Within LAK on r²SCAN geometries, a Zn atom (bonded to 4 O; 2.45 Å from the defect) at interstitial H (charge +1; as a hydroxyl; nearest metals Zn at 2.4 Å, Zn at 2.4 Å, Zn at 2.5 Å, Zn at 2.5 Å and Zn at 2.7 Å) in amorphous Ga-Zn oxide (Ga:Zn = 1:5) (remark: such values missed their lab check; a learned potential made the glass) is found to have a ⁶⁷Zn NQCC (C_Q) of -18.9 MHz.

A Zn atom (bonded to 4 O at 1.96 to 2.07 Å) in amorphous In-Zn oxide (In:Zn = 1:2) (defect-free, quenched sample 7) was studied in r²SCAN (remark: such values missed their lab check; a learned potential made the glass), where its ⁶⁷Zn NQCC (C_Q) equals 42.9 MHz and its quadrupolar asymmetry equals 0.41.